Si, S_{Si} defect, N_defect = 1e20 cm^-3, charge state +2, free-carrier scattering omitted by PBEsol (partly with r²SCAN force constants) + T-matrix and Boltzmann transport (remark: the same calculation in r2SCAN missed its lab check on dopants that give free carriers; from a small supercell, whose images affect the defect strongly) → ⟨τph-def⁻¹⟩ at 1 THz (mass difference only) 0.00066 ns⁻¹, ⟨τph-def⁻¹⟩ at 1.5 THz (mass difference only) 0.0037 ns⁻¹, ⟨τph-def⁻¹⟩ at 2 THz (mass difference only) 0.014 ns⁻¹, ⟨τph-def⁻¹⟩ at 3 THz (mass difference only) 0.19 ns⁻¹, ⟨τph-def⁻¹⟩ at 4 THz (mass difference only) 1.0 ns⁻¹, ⟨τph-def⁻¹⟩ at 6 THz (mass difference only) 1.0 ns⁻¹
absorbed moisture (a single H2O, molecular or as two -OH groups) in amorphous indium-gallium-zinc oxide with a metal atom ratio of 1:4:1, at a site beside a void where it rests at charge 0 as two hydroxyls, with O bonded to In at 2.10 Å, In at 2.20 Å, and O bonded to Zn at 1.97 Å, In at 2.16 Å, Fermi level at the conduction band minimum, against water vapour by HSE06 (relaxed in HSE06) (remark: a learned potential made the glass; not checked against measurements, and a related check on crystals missed; without dispersion; one site in one model) → formation energy in charge state 0 -0.96 eV
Si–N bond cleavage in Si(CH₃)(OH)₂-NHSiH₃ (a cluster model of SiCN) by OH⁻ in aqueous solution, 3 additional explicit water molecules, 1 M etchant, associative mechanism by ωB97M-V/SMD//B3LYP-D4 (remark: this method missed its lab check) → ΔGRC relative to isolated reactants (T = 25 °C) 8.2 kJ/mol, Gibbs energy of activation Δ‡G for TS1 measured from the isolated reactants (formation of the Si-O bond, 25 °C) 52.9 kJ/mol, ΔG(INT) vs. separated reactants (adduct, 25 °C) 36.8 kJ/mol, Gibbs free energy of TS2 (Si–N bond cleavage with H transfer) relative to the separated reactants at 25 °C 67.7 kJ/mol, Gibbs free energy change from the separated reactants to the product complex at 25 °C -34.0 kJ/mol
low-density non-crystalline InGaZnO₄ (mass density 4.75 g/cm³), Zn atom (bonded to 4 O; 2.85 Å from the defect) at interstitial H (charge -1; as H on metal; nearest metals In at 1.7 Å, Zn at 2.8 Å, Ga at 3.6 Å and Ga at 3.8 Å) by r²SCAN (remark: not checked against measurements; a learned potential made the glass; usually not the lowest form at this charge; without the cell's charged background, about 0.2 eV higher per unit of positive charge; with the core hole its sign may differ) → initial-state zinc 1s core-electron binding energy minus its mean value in the film without defects -0.03 eV, ΔEB(Zn 1s, initial state) with respect to the same site in the defect-free cell 0.05 eV
amorphous Ga₂O₃, Ga atom (bonded to 5 O at 1.87 to 2.06 Å), quenched, defect-free, sample ID 2 by r²SCAN with semicore states (remark: such values missed their lab check; a learned potential made the glass) → ⁷¹Ga quadrupole coupling constant (C_Q) 11.6 MHz
clean Cu(111) surface, HfI4 adsorbed on a full inhibitor layer of acetylacetone (enol) (bound by Hacac → C5H7O2* + ½ H2; 2.7 per nm²), 1.48 nm² surface unit cell by r²SCAN+rVV10 (remark: it binds more strongly between the inhibitors) → shortest distance from the molecule's I to an inhibitor's H 3.18 angstrom, height of the precursor's Hf relative to the undisturbed layer's topmost non-H atom 3.7 angstrom, adsorbate net charge from Bader analysis -0.02 e
a-Si₃N₄ with an areal density of 4.3 per nm² for NH₂ and 4.3 per nm² for NH, tetrakis(dimethylamido)hafnium adsorbed on a full inhibitor layer of butanoic acid (bound by nPrCOOH + NH2* → C4H7O2* + NH3; 4.3 per nm²), 10 Pa gas pressure, 1.16 nm² cell by transition-state theory on optB88-vdW//r²SCAN+rVV10 (remark: not checked against measurements; one patch of a glass that a learned potential made; the slab has a lower form; with estimated vibrations) → lg θeq for molecular adsorption at 250 °C, with no reactions considered -6.2
Si–C scission (cluster: Si(CH₃)₃-CH₃, model for: low-k OSG, etchant: HF, solvent: water), 3 more waters included explicitly, 1 mol dm⁻³ etchant, proceeds directly with no adduct by r²SCAN-D4/SMD//B3LYP-D4 (remark: this method missed its lab check; the change with temperature is unreliable) → log10 k (Eyring, per bond, k in s⁻¹, 80 °C, 1 M etchant) -10.6
SiOCH model surface of methylated a-SiO₂ (2.8 Si-CH₃/nm², 1.4 OH/nm²), reaction C4H10O3P* + H2O → BuPO3H2 + OH* at a full inhibitor layer of butylphosphonic acid (bound by BuPO3H2 + OH* → PC4H10O3* + H2O; 0.7 per nm²), 1.45 nm² surface unit cell by ωB97M-V//r²SCAN+rVV10 (remark: r2SCAN+rVV10 missed its lab check on layers' densities and losses; one patch of a glass that a learned potential made; the products lie above the transition state; the saddle covers only an earlier part of the step; the slab may have a lower form) → activation barrier relative to the adsorbed state 0.63 eV, ΔETS (vs. separated reactants) 0.18 eV
amorphous In-Ga-Zn oxide (In:Ga:Zn = 1:1:4), O atom (neighbours Zn at 1.86 Å (which has 4 O), Zn at 1.89 Å (4 O), In at 2.08 Å (5 O)), defect-free, quenched sample 4, 1 eV broadening, energy scale calibrated to ZnO's measured peak by LAK with a full core hole on r²SCAN geometries (remark: such values missed their lab check; a learned potential made the glass) → E_onset (O K-edge, σ = 0.25 Mb) 531.46 eV, centre of gravity of the oxygen K-edge X-ray absorption spectrum over 528–548 eV 538.36 eV, position of the 1st of 3 absorption peaks at the O K edge 534.7 eV, hν at the 2nd of 3 O K-edge absorption maxima 536.7 eV, O K-edge absorption peak energy (3rd of 3 peaks) 546.7 eV
monoclinic HfO₂, Hᵢ–Sc_{Hf} pair, μ_tot(q = +1) = 1 μB, μ_tot(q = 0) = 0 μB by HISS (remark: such values missed their lab check) → vertical photoluminescence energy for electron capture at charge +1 4.24 eV
substrate-free ZrO₂ film with a thickness of 8 cation layers, cut parallel to the (011) plane of the polar Pca21 crystal, polar axis: c, biaxial strain: -1.5%, adsorbates: none, face labels: by as-cut polarization by HSE06 on r²SCAN+rVV10 geometries (remark: not checked against measurements; the film left that phase as it relaxed, and what it became depends on the search) → (E_slab − N·E_bulk)/(2A), with E_bulk at the same strain as the slab 1.124 J/m², total energy referenced to the zero-strain bulk monoclinic phase (space group P21/c) 399.4 meV per cation, vacuum level difference between the polar faces (positive minus negative) 0.00 eV
BH₂N(C(CH₃)(NCH₃))(CH₃)* → Me-amd* + BH₂* on the Ru(0001) surface, Me-amd: N,N'-dimethylacetamidinate by non-spin-polarized r²SCAN+rVV10//rev-vdW-DF2 in VASP (remark: the same calculation in rev-vdW-DF2 missed its lab check; these minima needn't be the lowest) → Ea,fwd (from the adjacent pre-TS minimum) 0.778 eV, ETS − E(local minimum just after the TS) 0.376 eV
O₃ adsorbed on Ir(111) with an O precoverage of 9.7 nm⁻², 1.03 nm² surface supercell by RPBE//rev-vdW-DF2 (remark: the same calculation in rev-vdW-DF2 missed its lab check on clean surfaces; the layer rearranges into a higher form than its reference, and a lower one may exist; it may split as it lands; the search may have missed a lower arrangement of the layer) → binding energy to the surface (negative if bound) -0.58 eV
gaseous GeF(NH2)3⁺, doublet, cation of: triaminofluorogermane by ωB97X-D3(BJ) → largest angle subtended at Ge by two N atoms 114 deg
clean W(110) surface, HfI4 adsorbed on a full inhibitor layer of aniline (bound by aniline → C6H6N* + ½ H2; 2.0 per nm²), 1.48 nm² surface unit cell by optB88-vdW//r²SCAN+rVV10 (remark: not checked against measurements; the inhibitors move aside, over an unknown barrier) → molecular E_ads, negative for exothermic adsorption -2.74 eV
YRh₂Si in No. 194, relaxed using the r2SCAN functional by r²SCAN + Boltzmann transport with a constant mean free path (remark: this method missed its lab check; the bands' parts of the mean Hall coefficient nearly cancel, so unequal scattering could change even its sign; so anisotropic that a polycrystal's value can lie far from the mean) → effective carrier density derived from the magnitude of the averaged Hall coefficient at 295 K 7.33 ×10²² cm⁻³, Hall mobility μH at 295 K per nanometer of mean free path 0.339 cm2/V·s
dissociative electron attachment to gas-phase WOCl₄(C₂H₄) yielding O⁻ and WCl₄(C₂H₄) by B2GP-PLYP-D3(BJ)//ωB97X-D3(BJ) (remark: not checked against measurements; a ground state's spin is unsure) → thermochemical threshold at 0 K 4.60 eV
Mo(110), with half a layer of O in threefold hollows (2×1), O atom (bonded to H and C; donating an H bond to O) of intact adsorbed acetic acid, coverage 0.89 per nm² by RPBE ΔSCF on r²SCAN+rVV10 geometries → O 1s core-electron binding energy (CEBE) from EF on a scale anchored to one measured line 533.36 eV
C6H6 adsorbed on Rh(111) precovered with 7.9 CO per nm², 1.01 nm² cell by r²SCAN+rVV10//rev-vdW-DF2 (remark: the same calculation in rev-vdW-DF2 missed its lab check on clean surfaces; the slab's lower magnetic state isn't used) → binding energy to the surface (negative if bound) -2.38 eV
(101̄4) surface of MgCl₂, reaction Mg(N2H4)* + N2H4(g) → Mg(N2H4)2* at a top Mg atom (originally bonded to 5 Cl), surface unit cell of 1.56 nm² by r²SCAN+rVV10 (remark: not checked against measurements) → ΔE_uptake of the ligand -1.60 eV
gaseous HOI⁻, doublet, anion of: hypoiodous acid by ωB97X-D3(BJ) → stockholder (Hirshfeld) charge on O -0.48 e, stockholder (Hirshfeld) charge on H 0.07 e, stockholder (Hirshfeld) charge on I -0.60 e, Hirshfeld spin population on the O atom 0.53, Hirshfeld spin population on the H atom 0.02, Hirshfeld spin population on the I atom 0.46
gas-phase dissociation GeMe3Br → GeMe3 + Br by r²SCAN-D4//ωB97X-D3(BJ) (remark: not checked against measurements) → 0 K bond dissociation energy 3.86 eV
gaseous HfF4(OH2)⁻, doublet, in loosely held pieces, anion of: aquatetrafluorohafnium by ωB97X-D3(BJ) → shortest hafnium–fluorine distance 1.973 angstrom, Hf–O interatomic distance 3.933 angstrom
fluorite-type PtAl₂ in No. 225 by TASK (remark: not checked against measurements) → total Fermi surface area, summed over both spins 37.2 Å⁻², average Fermi velocity 11.8 ×10⁵ m/s, density of states at the Fermi level 0.354 states/(eV atom)
amorphous In-Ga-Zn oxide (In:Ga:Zn = 1:1:2), In atom (neighbours O at 2.07, 2.16, 2.17, 2.26 and 2.26 Å; nearest metal Ga at 2.91 Å; 3.69 Å from the defect) at an O vacancy holding one H (charge 0; as H on metal; the missing O was bonded to 1 In and 2 Zn; nearest metals Zn at 1.8 Å, Zn at 2.2 Å, Zn at 2.8 Å, In at 3.0 Å and Zn at 3.3 Å) by HSE06 on r²SCAN geometries (remark: not checked against measurements; a learned potential made the glass; it may ionize in a larger cell; this method's Ga and In couplings were 30 to 70% too small in two measured radicals; the isotropic part lacks core polarization; this form is never the stable one in HSE06) → A_iso(¹¹⁵In) 1060 MHz, smallest-magnitude principal value of the ¹¹⁵In hyperfine tensor 1023 MHz, second-strongest principal hyperfine coupling to the indium-115 nucleus 1024 MHz, largest-magnitude principal value of the ¹¹⁵In hyperfine tensor 1132 MHz
the gas-phase dissociative electron attachment e⁻ + HfCpH → HfH⁻ + Cp by B2GP-PLYP-D3(BJ)//ωB97X-D3(BJ) (remark: not checked against measurements; a ground state's spin is unsure; a structure keeps a stray imaginary mode) → thermochemical threshold at 0 K 4.46 eV
a-HfSiO₄, one Kr atom, at the bottleneck of one simulation cell, within a ring of 3 Hf, 4 Si and 7 O, centered 1.6 Å from the nearest atom of the unperturbed glass, shortest contact Kr···O 2.69 Å by rev-vdW-DF2 on r²SCAN+rVV10 geometries (remark: not checked against measurements; a learned potential made the glass) → Ea for permeation (highest transition state on the easiest route through the glass vs. the free gas) 2.75 eV, diffusion barrier (highest point on the lowest-barrier path through the glass, relative to the lowest-energy site) 2.87 eV
a free-standing (001) film of 6 cation layers cut from monoclinic (P21/c) Hf0.5Zr0.5O2, Hf and Zr in alternate planes, with 2 HF taken up on each face per 27 Å² cell by r²SCAN on r²SCAN+rVV10 geometries (remark: not checked against measurements; sensitive to the arrangement of H) → abs. face-to-face vacuum-level offset 1.25 eV
gas-phase reaction e + GeCl₃(OCH₂CF₃) → GeCl₂(OCH₂CF₃)⁺ + Cl + 2e with rearrangement of the fragment ion by PBE0-D3(BJ)//ωB97X-D3(BJ) (remark: not checked against measurements) → thermochemical threshold at 0 K 11.77 eV
gaseous RuCl(CO)⁺, triplet, cation of: carbonylchlororuthenium by ωB97X-D3(BJ) → energy of zero-point vibrations 0.258 eV
ligand redistribution ZrF₄(g) + AlI₃(g) → ZrF₃I(g) + AlFI₂(g) by collision-limit rate theory on ωB97M-V//ωB97X-D3(BJ) (remark: not checked against measurements; no saddle was found, and the real rate may be far lower; the pair may be trapped as a complex) → upper bound on log10(k∞/cm³ molecule⁻¹ s⁻¹) at 100 °C -9.9, upper bound on log10(k∞/cm³ molecule⁻¹ s⁻¹) at 200 °C -9.8, upper bound on log10(k∞/cm³ molecule⁻¹ s⁻¹) at 300 °C -9.7, upper bound on log10(k∞/cm³ molecule⁻¹ s⁻¹) at 400 °C -9.6